{"compound": "Sc2ZrGa4", "space_group": "I4/mmm", "method": "r2SCAN", "3d-projected electron count per Sc site in the occupied bands": 1.9, "band center ε_3d − EF of occupied Sc states [eV]": -1.88, "4d-projected electron count per Zr site in the occupied bands": 2.9, "band center ε_4d − EF of occupied Zr states [eV]": -1.43, "4s-projected electron count per Ga site in the occupied bands": 1.1, "band center ε_4s − EF of occupied Ga states [eV]": -6.62}
{"compound": "Zn₃CoSc₄", "space_group": "P4/mmm, tetragonal", "method": "r2SCAN", "3d-projected electron count per Sc site in the occupied bands": 2.1, "band center ε_3d − EF of occupied Sc states [eV]": -1.61, "3d-projected electron count per Co site in the occupied bands": 7.8, "band center ε_3d − EF of occupied Co states [eV]": -1.99, "3d-projected electron count per Zn site in the occupied bands": 9.9, "band center ε_3d − EF of occupied Zn states [eV]": -7.22}
{"compound": "LaY2Ag4Sn4", "space_group": "Immm", "method": "r2SCAN", "5d-projected electron count per La site in the occupied bands": 2.3, "band center ε_5d − EF of occupied La states [eV]": -2.10, "4f-projected electron count per La site in the occupied bands": 0.1, "band center ε_4f − EF of occupied La states [eV]": -1.48, "4d-projected electron count per Y site in the occupied bands": 2.1, "band center ε_4d − EF of occupied Y states [eV]": -2.19}
{"compound": "PtRhMg₂", "space_group": "Fm3̄m, cubic", "method": "r2SCAN", "4d-projected electron count per Rh site in the occupied bands": 8.9, "band center ε_4d − EF of occupied Rh states [eV]": -1.81, "5d-projected electron count per Pt site in the occupied bands": 9.4, "band center ε_5d − EF of occupied Pt states [eV]": -3.15}
{"compound": "Mg14AlBi", "space_group": "Amm2", "method": "r2SCAN", "3p-projected electron count per Al site in the occupied bands": 3.1, "band center ε_3p − EF of occupied Al states [eV]": -2.81, "6s-projected electron count per Bi site in the occupied bands": 1.9, "band center ε_6s − EF of occupied Bi states [eV]": -11.47, "6p-projected electron count per Bi site in the occupied bands": 4.3, "band center ε_6p − EF of occupied Bi states [eV]": -3.52}
{"compound": "Zn₈CaLi₃", "space_group": "P3m1, trigonal", "method": "r2SCAN", "3d-projected electron count per Zn site in the occupied bands": 10, "band center ε_3d − EF of occupied Zn states [eV]": -7.62}
{"compound": "Eu₅O₁₀Se₂I₃", "space_group": "C2/m, monoclinic", "method": "r2SCAN", "5d-projected electron count per Eu site in the occupied bands": 1.2, "band center ε_5d − EF of occupied Eu states [eV]": -3.23, "4f-projected electron count per Eu site in the occupied bands": 6.3, "band center ε_4f − EF of occupied Eu states [eV]": -1.17, "4p-projected electron count per Se site in the occupied bands": 2.1, "band center ε_4p − EF of occupied Se states [eV]": -6.04}
{"compound": "Cu₂PdTi₂", "space_group": "P4/nmm, tetragonal", "method": "r2SCAN", "3d-projected electron count per Ti site in the occupied bands": 2.9, "band center ε_3d − EF of occupied Ti states [eV]": -1.84, "4d-projected electron count per Pd site in the occupied bands": 9.2, "band center ε_4d − EF of occupied Pd states [eV]": -3.89, "3d-projected electron count per Cu site in the occupied bands": 9.7, "band center ε_3d − EF of occupied Cu states [eV]": -3.42}
{"compound": "Rb3Ag2PuCl9", "space_group": "C2/m", "method": "r2SCAN+U", "4p-projected electron count per Rb site in the occupied bands": 6.0, "band center ε_4p − EF of occupied Rb states [eV]": -10.25, "4d-projected electron count per Ag site in the occupied bands": 9.8, "band center ε_4d − EF of occupied Ag states [eV]": -2.49, "6d-projected electron count per Pu site in the occupied bands": 2.1, "5f-projected electron count per Pu site in the occupied bands": 5.0}
{"compound": "Pu₂KF₆", "space_group": "I4/mmm, tetragonal", "method": "r2SCAN+U", "2p-projected electron count per F site in the occupied bands": 5.5, "band center ε_2p − EF of occupied F states [eV]": -7.61}
{"compound": "PdBiBa₂O₆", "space_group": "C2/m, monoclinic", "method": "r2SCAN", "5p-projected electron count per Ba site in the occupied bands": 5.9, "occupied Ba 5p band center relative to the valence band maximum [eV]": -10.76, "6s-projected electron count per Bi site in the occupied bands": 1.0, "occupied Bi 6s band center relative to the valence band maximum [eV]": -8.91, "6p-projected electron count per Bi site in the occupied bands": 1.1, "occupied Bi 6p band center relative to the valence band maximum [eV]": -4.06}
{"compound": "Ti₄InCuSe₈", "space_group": "R3m, rhombohedral", "method": "r2SCAN", "3d-projected electron count per Cu site in the occupied bands": 9.7, "occupied Cu 3d band center relative to the valence band maximum [eV]": -2.32, "5s-projected electron count per In site in the occupied bands": 1.0, "occupied In 5s band center relative to the valence band maximum [eV]": -6.83, "5p-projected electron count per In site in the occupied bands": 1.5, "3d-projected electron count per Ti site in the occupied bands": 2.7}
{"compound": "GaMn₃C₂", "space_group": "P6₃/mmc, hexagonal", "method": "r2SCAN", "2p-projected electron count per C site in the occupied bands": 3.4, "band center ε_2p − EF of occupied C states [eV]": -5.02}
{"compound": "Zn₈Ag₃Y₃", "space_group": "Immm, orthorhombic", "method": "r2SCAN", "4d-projected electron count per Y site in the occupied bands": 2.7, "band center ε_4d − EF of occupied Y states [eV]": -2.10, "4d-projected electron count per Ag site in the occupied bands": 9.8, "band center ε_4d − EF of occupied Ag states [eV]": -5.12, "3d-projected electron count per Zn site in the occupied bands": 10, "band center ε_3d − EF of occupied Zn states [eV]": -7.48}
{"compound": "Au₆AgMg", "space_group": "P6̄m2, hexagonal", "method": "r2SCAN", "4d-projected electron count per Ag site in the occupied bands": 9.9, "band center ε_4d − EF of occupied Ag states [eV]": -4.53, "5d-projected electron count per Au site in the occupied bands": 9.8, "band center ε_5d − EF of occupied Au states [eV]": -4.49}
{"compound": "GaAg₃Y₂", "space_group": "Pmm2, orthorhombic", "method": "r2SCAN", "4d-projected electron count per Y site in the occupied bands": 2.1, "band center ε_4d − EF of occupied Y states [eV]": -2.17, "4d-projected electron count per Ag site in the occupied bands": 9.7, "band center ε_4d − EF of occupied Ag states [eV]": -5.16, "4s-projected electron count per Ga site in the occupied bands": 1.3, "band center ε_4s − EF of occupied Ga states [eV]": -6.44}